Formula & Symmetry & System & Theory & Remark & Result & measured \\
\hline
Ga3AlP3N & Pmm2 & - & HSEsol & without LO-TO splitting & highest Γ-point phonon frequency 558 cm^-1 & - \\
bcc elemental barium & - & (001) in-plane biaxial strain of -1.5% & DFT-HSE06 & - & computed energy band gap 0.00 eV & unstrained Ba (bcc, Im-3m): band gap 0 eV (a metal, no gap) \\
tetragonal As$_2$Cd$_2$KNa & P4mm & - & DFT-r2SCAN & - & unit cell dimension a 4.485 Å; length of lattice vector c 7.720 Å; density 4.671 g cm⁻³; nearest-neighbor distance averaged over all atoms 2.955 Å; average distance from As to its 4 nearest neighbors 2.798 Å & - \\
Hf3Pt2SSe9 & P3m1 & -0.5% uniaxial strain along [1-100] & r2SCAN+rVV10 & - & mean strain normal to the load axis 0.141 % & - \\
monoclinic Li$_2$O$_4$PtRb$_2$ & C2/m & - & HISS & - & computed smallest valence-to-conduction band gap at the same k-point 3.996 eV & - \\
tetragonal GeHf$_2$ & I4/mcm & - & DFT-PBEsol & - & average DOS within approximately ±0.2 eV of the Fermi level 0.389 states/eV per atom; Drude ħω_p (rms average over x, y and z) 3.784 eV; unscreened plasma energy in the basal plane 2.870 eV; bare c-axis plasma frequency ω$_p$,c 5.146 eV; bulk resistivity × MFP, directional mean 17.93 10⁻¹⁶ Ω m²; ρλ perpendicular to the c-axis 28.60 10⁻¹⁶ Ω m² & - \\
tetragonal CoMoNb$_2$ & P4/mmm & - & DFT-r2SCAN & - & average volume per atom 15.7 Å3/atom & - \\
cubic CuTi$_2$W & Fm$\bar{3}$m & - & DFT-HSE06 & - & average volume per atom 15.0 Å3/atom & - \\
tetragonal AsGeRu$_2$Y & I4mm & - & PET-OMAD-S (machine-learned potential) & - & highest Γ-point phonon frequency of the simulation cell 301.2 cm^-1 & - \\
coesite (silicon(IV) oxide) & - & - & DFT-r2SCAN & - & d$_{min}$(Si–first shell) 1.600 Å; d$_{max}$ from Si to its first coordination shell 1.624 Å & - \\
rhombohedral AuBiS$_2$ & R$\bar{3}$m & (0001) in-plane biaxial strain of -1.5% & WC & - & average volume per atom 28.1 Å3/atom & - \\
gamma-indium(II) selenide & R3m & +3% [1$\bar{1}$00] uniaxial strain, lateral dimensions fixed & HSE06+D3(BJ) & - & computed smallest valence-to-conduction band gap at the same k-point 0.906 eV & unstrained InSe (rhombohedral, R3m): smallest direct gap 1.35 eV \\
monoclinic C$_2$CrN$_4$Nb$_4$V & Cm & (100) in-plane biaxial strain of +3% & DFT-PBEsol & - & average volume per atom 10.5 Å3/atom & - \\
hexagonal Ga$_2$Ir$_3$Sr & P6/mmm & - & DFT-PBEsol & doubtful & average DOS within approximately ±0.2 eV of the Fermi level 0.513 states/eV per atom & - \\
tetragonal lanthanum copper oxytelluride & P4/nmm & keeping the AcCuOTe lattice & DFT-PBEsol & doubtful & average high-frequency dielectric constant 9.293; n$_∞$ (orientational average) 3.048 & - \\
Hf5Zn & P-62m & - & DFT-PBEsol & without LO-TO splitting & highest Γ-point phonon frequency 150 cm^-1 & - \\